Simulation summary

[r2SCAN+rVV10] coherently strained Ti film on bare ZrN(100), 1 monolayer: work function = 3.71 eV, shortest distance from the first layer to substrate N = 2.01 Å, Bader charge per atom of the first layer = 0.38 e, magnitude of the top layer's Hirshfeld spin moment per atom = 0.76 μB, top layer's d-band centre relative to the Fermi level = 0.96 eV
[PBEsol on r2SCAN geometries] Al atom inserted into amorphous HfO2, mean over cells' lowest sites (remark: not checked against measurements; a learned potential made the glass; charge or spin leaves the guest in some cells; a charge between them is left out, as it didn't stay on the guest): transition level above valence band (+3/+1) = 3.02 eV
[rev-vdW-DF2] Co(0001), with a full layer of H in fcc hollows, band of the in-plane vibration of H bonded to three Co (the 3rd highest in wavenumber of 4 such; one mode per cell), 0.8 nm² cell (remark: such values missed their lab check in r2SCAN+rVV10): harmonic wavenumber = 993 cm-1
[r2SCAN with HSE06 band edges] GaInO4Zn (space group R3m, No. 160), substitutional tin impurity at the zinc site (Sn_Zn) (remark: a further charge may be stable): highest stable charge = 2 e, lowest stable charge = 0.00 e
[HSE06 on r2SCAN+rVV10 geometries] polar orthorhombic (Pca21) HfO2 with Si on 6.25% of the cation sites, clamped to the polar phase's (111) plane at -2% biaxial strain, in its own lowest orientation, one quasi-random Hf30Si2O64 cell (remark: not checked against measurements): calculated band gap (counting any defect levels) = 6.14 eV
[r2SCAN+rVV10] cubic zinc-blende GaN with 8.33% of the cations substituted by Ca and 8.33% by Hf, stress-free, one quasi-random Ga40Ca4Hf4N48 cell: volume per cation site = 24.10 Å³
[TASK] interstitial O near the interface of SiO2 on Si3N4, 1.9 Å into the amorphous SiO2 from interface 1, bonded to 2 Si at charge +2, bonded to 2 Si at charge -2 (remark: one site in one model; one charge is only metastable; includes a wider rearrangement of the stack; the defect moves or rebonds away from this site; not converged with the cell's size; the same calculation in HSE06 missed its lab check): transition level above valence band of amorphous Si3N4 (+2/+1) = -0.30 eV
[r2SCAN+rVV10] amorphous HfO2 with 6.7 OH per 100 Å² of surface, trichloro(cyclopentadienyl)hafnium adsorbed on a full inhibitor layer of bis(dimethylamino)dimethylsilane (bound by SiMe2(NMe2)2 + H* → SiC4H12N* + C2H7N; 1.7 per nm²), less one molecule per cell,, 1.19 nm² cell (remark: not checked against measurements; includes a rearrangement of the surface; one patch of a glass that a learned potential made): molecular adsorption energy (negative if bound) = -1.31 eV